Calculations on LaSr5N4 (space group C2/m, monoclinic) with GGA-PBEsol yield a V/N of 23 Å³ per atom. With HSE, we obtain for Al2Ba2O5 (space group P4/mmm, tetragonal) (at 20 GPa) a volumetric change of -10.49 %. Calculations on USrBa2O6 (space group R-3, rhombohedral) with GGA-PBEsol (remark: without LO-TO splitting) yield a maximum zone-center phonon frequency (no LO-TO splitting) of 713 cm⁻¹. Calculations on CuKH3 (space group I4/mmm, tetragonal) with WC yield a V/N of 11 Å³ per atom.